With PBEsol, we obtain for a Cd_Pd center (5-fold site) in Ba2PtPd3Ga4 intermetallic in #21 (1 of 9 replaced) a substitution energy of 1.0 eV.
With r²SCAN, we obtain for the (110) surface of Pt2Pd3Cu intermetallic in #123 (7.8-Å-thick slab) a work function of 5.2 eV.
Calculations on the (100) surface of Ta7Nb in I4/mmm (4.6 Å film) with vdW-DF2 yield a work function of 4.8 eV.
With DD-PBE0, we obtain for a Bi_Mo (q = 0) center (5-fold site) in copper bismuth molybdenum oxide CuBiMo2O8 in #1 (36 atoms per supercell) a calculated gap between filled and empty levels of 1.495 eV, a net spin moment of the cell of 1 μB and a largest spin moment on one atom of 0.670 μB.
With MS-B86bl, we obtain for the (10-10) surface of Hf2Fe3Sn in P63/mmc (4.4 Å film) a work function of 3.7 eV.
With PBEsol, we obtain for a neutral Hg interstitial in CdHg6Te7 in R3m (42-atom cell, from the pure elements) a formation energy of 1.2 eV.
With r²SCAN+D3(BJ)+SOC, we obtain for the (11-20) surface of TiAuAl intermetallic in #194 (6.6-Å-thick slab) a density of states within about 0.2 eV of the Fermi level of 0.959 states/eV per atom.
Calculations on Ti3Pd2PtGe2Si in #38 with PBEsol (remark: doubtful: the average over energy may be far from the value at the Fermi level itself, and can even change the other way) yield a density of states within about 0.4 eV of the Fermi level of 0.648 states/eV per atom.